First-principles data

Task: estimate the r2SCAN+U result for orthorhombic CrVO$_4$ (Cmmm, No. 65).
Answer: ρ 4.78 g cm⁻³, formation energy with respect to competing phases 83 meV per atom and N(E$_F$) 0.27 per eV per atom

Task: estimate the DFT (r2SCAN) result for a (201)-oriented surface of monoclinic Mn$_3$Se$_2$S$_4$ (P2$_1$/c, No. 14) (remark: may be polar).
Answer: surface energy per unit area 0.6 J/m2

Task: estimate the DFT (PBEsol) result for tetragonal Fe$_3$B$_2$ (P4/mbm, No. 127).
Answer: modulus of rigidity 139 GPa and E 355 GPa

Q: What does hybrid DFT (HSE06) give for orthorhombic AlPSe$_2$S$_2$ (P222, No. 16)?
A: The calculated bandgap energy is 2.7 eV.

Task: estimate the hybrid DFT (HSE06) result for alpha-Ca$_2$SiO$_4$ (P$\bar{3}$m1, No. 164).
Answer: calculated minimum vertical gap between the valence and conduction bands 5.59 eV

Q: What does r2SCAN+U+rVV10 give for monoclinic MgCo$_4$(TeO$_3$)$_4$Cl$_2$ (C2/c, No. 15)?
A: The mean atomic volume is 15 Å³/atom.

Task: estimate the r2SCAN+rVV10 result for a (110)-oriented surface of monoclinic SnI$_2$Br$_2$ (C2/c, No. 15).
Answer: surface energy per unit area 0.1 J/m2

Q: What does DFT (r2SCAN) give for tetragonal TiGeSb (P4/nmm, No. 129)?
A: The ρ is 7.13 g cm⁻³, the formation energy with respect to competing phases is -3 meV per atom, the atomization energy per atom is 4.15 eV/atom and the N(E$_F$) is 0.41 per eV per atom.